Ga2SnTe in I-42d; Boltzmann equation in r2SCAN; Wigner coherence term as a fraction of the total lattice thermal conductivity at 300 K (r2SCAN, Boltzmann transport): 1.45 %; highest-to-lowest directional ratio of lattice thermal conductivity κl at 300 K obtained by solving the BTE with r2SCAN force constants: 1.12; lattice thermal conductivity along the least conductive direction at 300 K (BTE, r2SCAN): 8.24 W m-1 K-1; mean fractional phonon linewidth at T = 300 K from r²SCAN Boltzmann transport calculations: 1.13 %; average κL at 300 K (BTE, r2SCAN): 8.90 W m-1 K-1
AlZnSbTe in R3m, No. 160; Boltzmann equation in r2SCAN+rVV10; Wigner coherence term as a fraction of the total lattice thermal conductivity at 300 K (r2SCAN, Boltzmann transport): 0.31 %; highest-to-lowest directional ratio of lattice thermal conductivity κl at 300 K obtained by solving the BTE with r2SCAN force constants: 1.12; lattice thermal conductivity along the least conductive direction at 300 K (BTE, r2SCAN): 15.06 W m-1 K-1; mean fractional phonon linewidth at T = 300 K from r²SCAN Boltzmann transport calculations: 0.65 %; mean phonon thermal conductivity κph at 300 K calculated using r2SCAN with van der Waals corrections: 16.25 W m-1 K-1
BeZnSe2 in I-42d, No. 122; Boltzmann equation in r2SCAN+rVV10; Wigner coherence term as a fraction of the total lattice thermal conductivity at 300 K (r2SCAN, Boltzmann transport): 0.92 %; highest-to-lowest directional ratio of lattice thermal conductivity κl at 300 K obtained by solving the BTE with r2SCAN force constants: 1.03; lattice thermal conductivity along the least conductive direction at 300 K (BTE, r2SCAN): 18.14 W m-1 K-1; mean fractional phonon linewidth at T = 300 K from r²SCAN Boltzmann transport calculations: 0.51 %; average κL at 300 K (BTE, r2SCAN): 18.52 W m-1 K-1
epsilon-Ag2V4O11 in C2/m; Boltzmann equation in r2SCAN; Wigner coherence term as a fraction of the total lattice thermal conductivity at 300 K (r2SCAN, Boltzmann transport): 32.84 %; maximum-to-minimum directional phonon thermal conductivity ratio at 300 K from the r²SCAN functional: 2.93; lowest directional κL at 300 K (r2SCAN): 1.07 W m-1 K-1; average frequency-normalised phonon broadening at 300 K at the r2SCAN level: 6.2 %; average κL at 300 K (BTE, r2SCAN): 1.88 W m-1 K-1
AlCu2BSe4 in I-4, No. 82; Boltzmann equation in r2SCAN; Wigner coherence term as a fraction of the total lattice thermal conductivity at 300 K (r2SCAN, Boltzmann transport): 2.58 %; highest-to-lowest directional ratio of lattice thermal conductivity κl at 300 K obtained by solving the BTE with r2SCAN force constants: 1.10; lattice thermal conductivity along the least conductive direction at 300 K (BTE, r2SCAN): 4.87 W m-1 K-1; mean fractional phonon linewidth at T = 300 K from r²SCAN Boltzmann transport calculations: 1.96 %; average lattice thermal conductivity at 300 K (r2SCAN): 5.04 W m-1 K-1
MgY2BaO5 in Immm, No. 71; Boltzmann equation in r2SCAN; Wigner coherence term as a fraction of the total lattice thermal conductivity at 300 K (r2SCAN, Boltzmann transport): 13.16 %; highest-to-lowest directional ratio of lattice thermal conductivity κl at 300 K obtained by solving the BTE with r2SCAN force constants: 1.51; lattice thermal conductivity along the least conductive direction at 300 K (BTE, r2SCAN): 3.12 W m-1 K-1; mean fractional phonon linewidth at T = 300 K from r²SCAN Boltzmann transport calculations: 3.92 %; average lattice thermal conductivity at 300 K (r2SCAN): 3.92 W m-1 K-1
HgLi2SiTe4 in I-42m, No. 121; Boltzmann equation in r2SCAN; Wigner coherence term as a fraction of the total lattice thermal conductivity at 300 K (r2SCAN, Boltzmann transport): 5.15 %; highest-to-lowest directional ratio of lattice thermal conductivity κl at 300 K obtained by solving the BTE with r2SCAN force constants: 1.42; lowest directional κL at 300 K (r2SCAN): 1.20 W m-1 K-1; mean fractional phonon linewidth at T = 300 K from r²SCAN Boltzmann transport calculations: 2.94 %; average κL at 300 K (BTE, r2SCAN): 1.54 W m-1 K-1
Sn2TiO4 in P42/mbc, No. 135; Boltzmann equation in r2SCAN; Wigner coherence term as a fraction of the total lattice thermal conductivity at 300 K (r2SCAN, Boltzmann transport): 16.90 %; highest-to-lowest directional ratio of lattice thermal conductivity κl at 300 K obtained by solving the BTE with r2SCAN force constants: 2.68; lattice thermal conductivity along the least conductive direction at 300 K (BTE, r2SCAN): 2.14 W m-1 K-1; mean fractional phonon linewidth at T = 300 K from r²SCAN Boltzmann transport calculations: 5.66 %; average lattice thermal conductivity at 300 K (r2SCAN): 3.34 W m-1 K-1
ordered Mg0.5Cd0.5Se0.5S0.5 in P3m1, No. 156; Boltzmann equation in r2SCAN; Wigner coherence term as a fraction of the total lattice thermal conductivity at 300 K (r2SCAN, Boltzmann transport): 0.68 %; highest-to-lowest directional ratio of lattice thermal conductivity κl at 300 K obtained by solving the BTE with r2SCAN force constants: 1.39; lattice thermal conductivity along the least conductive direction at 300 K (BTE, r2SCAN): 7.70 W m-1 K-1; mean fractional phonon linewidth at T = 300 K from r²SCAN Boltzmann transport calculations: 1.31 %; average lattice thermal conductivity at 300 K (r2SCAN): 9.7 W m-1 K-1
Ti2ThO6 in C2/c, No. 15; Boltzmann equation in r2SCAN; Wigner coherence term as a fraction of the total lattice thermal conductivity at 300 K (r2SCAN, Boltzmann transport): 14.06 %; maximum-to-minimum directional phonon thermal conductivity ratio at 300 K from the r²SCAN functional: 1.76; lowest directional κL at 300 K (r2SCAN): 3.18 W m-1 K-1; average frequency-normalised phonon broadening at 300 K at the r2SCAN level: 3.0 %; average κL at 300 K (BTE, r2SCAN): 4.24 W m-1 K-1
defect chalcopyrite Al2HgTe4; Boltzmann equation in r2SCAN; Wigner coherence term as a fraction of the total lattice thermal conductivity at 300 K (r2SCAN, Boltzmann transport): 2.00 %; highest-to-lowest directional ratio of lattice thermal conductivity κl at 300 K obtained by solving the BTE with r2SCAN force constants: 1.03; lattice thermal conductivity along the least conductive direction at 300 K (BTE, r2SCAN): 1.82 W m-1 K-1; mean fractional phonon linewidth at T = 300 K from r²SCAN Boltzmann transport calculations: 1.40 %; average κL at 300 K (BTE, r2SCAN): 1.86 W m-1 K-1; r²SCAN κl,avg at T = 300 K and grain size d = 20 nm: 0.58 W m-1 K-1
Sc7NiBr12 in R-3, No. 148; Boltzmann equation in r2SCAN; Wigner coherence term as a fraction of the total lattice thermal conductivity at 300 K (r2SCAN, Boltzmann transport): 13.00 %; average frequency-normalised phonon broadening at 300 K at the r2SCAN level: 2.6 %